DFT results

Within r2SCAN, a neutral Ti-site vacancy (V_{Ti}) in osbornite (TiN) (32-atom cell) is found to have a mean density of states in a window of roughly ±0.4 eV centred on EF of 0.412 states/eV per atom.
intermetallic Li2AuCd in Fm-3m, No. 225 was studied in r2SCAN, where its mean density of states in a window of roughly ±0.4 eV centred on EF equals 0.284 states/eV per atom.
Within PBE, BaSrAlGa7 in Cm is found to have a mean density of states in a window of roughly ±0.4 eV centred on EF of 0.279 states/eV per atom and a ΔH_mix relative to BaSrGa8 (C2/m) and BaSrAl8 (C2/m) of -4.791 meV per atom.
Within PBEsol, C14 Laves phase NbFe2 in P63/mmc (remark: doubtful) is found to have a mean density of states in a window of roughly ±0.4 eV centred on EF of 1.301 states/eV per atom, a spin polarisation near the Fermi level of 0.96 % and a max. atomic spin moment ms of 0.868 μ_B.
Within PBEsol, In substituting for Mo in NbMoN2 in P-3m1 (1 in 8) is found to have a mean density of states in a window of roughly ±0.4 eV centred on EF of 0.381 states/eV per atom.
Within r2SCAN, Cl substituting for O (Cl_{O}) in a sheet of VOBr (25% Cl) is found to have a mean density of states in a window of roughly ±0.4 eV centred on EF of 0.282 states/eV per atom, a spin polarisation near the Fermi level of 99.99 %, a net spin magnetic moment per cell of 9 μ_B and a max. atomic spin moment ms of 1.861 μ_B.
Within r2SCAN, intermetallic FePtPd in P1, No. 1 is found to have a mean density of states in a window of roughly ±0.4 eV centred on EF of 0.639 states/eV per atom, a spin polarisation near the Fermi level of -50.91 % and a max. atomic spin moment ms of 3.443 μ_B.
Neutral Mg on the Au site (Mg_{Au}) in intermetallic Mg4Ag3Au in Im-3m, No. 229 (64-atom cell) was studied in r²SCAN+D3(BJ), where its mean density of states in a window of roughly ±0.4 eV centred on EF equals 0.265 states/eV per atom.
Zn substituting for Ag in Zr3Ag in P4/mmm (under -1% of biaxial strain in the (001) plane, 1 in 8) was studied in r2SCAN, where its mean density of states in a window of roughly ±0.4 eV centred on EF equals 1.122 states/eV per atom.
Within PBE+D3, neutral P on the Si site (P_{Si}) in Si3P4 in I-43d, No. 220 (28-atom cell) is found to have a mean density of states in a window of roughly ±0.4 eV centred on EF of 0.227 states/eV per atom.
Within PBEsol, S substituting for N (S_{N}) in LaNiBN in P4/nmm, No. 129 (12.5% S) is found to have a mean density of states in a window of roughly ±0.4 eV centred on EF of 0.422 states/eV per atom.
Within r2SCAN, Ag substituting for Ir (Ag_{Ir}) in intermetallic Zr2Ir in I4/mcm, No. 140 (1 in 8) is found to have a mean density of states in a window of roughly ±0.4 eV centred on EF of 1.061 states/eV per atom.